Within r2SCAN+rVV10, a surface Ti atom (bonded to 8 Si, and to F of the adsorbate; 2.1 Å below the adsorbate-free surface's top heavy atom) beside intact adsorbed MoF6 on clean C54-TiSi$_{2}$(001) (adsorption density 0.64 nm⁻²) (remark: the thin slab distorts; the surface is metastable, as it has a lower form; partly dissociated, with a bond stretched by over 18%; at best metastable, as a reacted form is lower; a bond of the surface opens) is found to have a minimum Ti–Si bond length of 2.60 Å, a distance from Ti to its farthest bonded Si neighbor of 2.81 Å and a Ti–F bond length to the adsorbate of 2.09 Å.